| Crystal | Symmetry | System | Method | Remark | Result |
|---|---|---|---|---|---|
| TlV₃O₈ | P2₁/m | - | r²SCAN+rVV10 | - | shear modulus 21 GPa; Young's modulus 54 GPa |
| ordered Ge₀.₂₅Si₀.₇₅O₂ | Cc | (010)-oriented surface | r2SCAN | may be polar | surface energy 2.61 J/m2 |
| Cu₂CdSiTe₂S₂ | C2 | - | r²SCANh | - | formation energy -0.45 eV/atom |
| SrY₂Sc₂Si₂S | P4/nmm | compare: mixture | RPBE | - | volume in RPBE 24.82 Å³ per atom; formation energy in RPBE -0.984 eV per atom; largest moment on an atom in RPBE 0.16 μB |
| Ti₅Os₂O₂ | I4/mmm | - | r2SCAN | - | net magnetic moment 0.00 μB/atom |
| Sb₃Te₂S | P-3m1 | - | r²SCAN+rVV10 | - | calculated band gap 0.00 eV |
| Fe₂₈Ga₅Te₈ | P4/m | - | r²SCAN, with faces that a learned potential relaxed and DFT didn't | - | formation energy of a 5 nm particle, from slabs that a learned potential relaxed and DFT didn't 0.128 eV per atom |
| Ag₂GeBr₄ | Cm | - | HSE06 with spin-orbit coupling where it matters, averaged at 300 K, over all directions | - | mean hole mass in HSE06 0.31 mₑ |
| Y₆Cu₁₆Zn₇ | Fm-3m | - | r2SCAN | - | formation energy -0.26 eV/atom |
| RhCu₃H | P3m1 | (0001)-oriented surface | r2SCAN | - | adsorption energy of whole CH4 in r2SCAN -0.19 eV |
| Ca2Ag17 | R-3m | (10-11) surface | r2SCAN | - | work function 3.84 eV |
| Sr₄GeP₄ | P-43n | - | r2SCAN | - | density 3.69 g/cm³; energy above competing phases -35 meV/atom; cohesive energy 3.89 eV/atom |
| Sr₃TiO₅ | P4/ncc | - | r2SCAN | - | shear modulus 38 GPa; Young's modulus 89 GPa |
| LiTaW₃Te₂S₆ | P6₃/mmc | - | r2SCAN | - | bulk modulus 51 GPa |
| TiAs₂O₇ | C2 | neutral oxygen vacancy | r²SCAN with the RPA's correction | - | energy of a vacancy of O with the RPA's correction 2.17 eV |
| UPdSn | F-43m | - | r2SCAN | - | net magnetic moment 0.00 μB/atom |